Calculated properties

With r²SCAN, we obtain for Ga1 Mn2 Ti1 in Fm-3m, #225 (remark: doubtful) a c12 of 68.19 GPa, a c44 of 91.83 GPa, a highest spin magnetic moment among all atomic sites of 3.248 μ_B, an isotropic Poisson ratio (VRH) of 0.229, a longitudinal wave velocity of the polycrystalline aggregate of 5.003 km s⁻¹ and a transverse sound velocity v_t of the polycrystalline aggregate of 2.968 km s⁻¹.
Calculations on antifluorite potassium hexabromoiridate with HSE06 (remark: doubtful: it includes the strain energy of another functional's geometry) yield an E_form of -1.1 eV/atom.
With DD-RSH-CAM+SOC, we obtain for C8H6Br4 in P-1, #2 (at 2 GPa) a calculated minimum direct band gap of 5.441 eV.
Calculations on Ca3ZnO in Pm-3m with r²SCAN yield a D(E) averaged from about 0.2 eV below to about 0.2 eV above E_F of 0.555 states/eV per atom.
With HLE16, we obtain for Ba1 I1 Se1 in Immm, #71 (remark: doubtful) a hole effective mass m_h* harmonically averaged over directions of 8.654 m_0.
Calculations on Ga2Sn4BiAs in Aem2 (+1.2% biaxial strain in the (001) plane) with LDA yield a D(E) averaged from about 0.4 eV below to about 0.4 eV above E_F of 0.170 states/eV per atom.
With SOGGA, we obtain for Al7 Cu2 Pt5 in Cmmm, #65 (-1.6% biaxial strain in the (001) plane) (remark: doubtful) a strain energy E_s of 4.473 meV per atom.
With rVV10, we obtain for Mo2 Nb1 Se2 Te4 in P3m1, #156 an E_form of -0.4 eV/atom.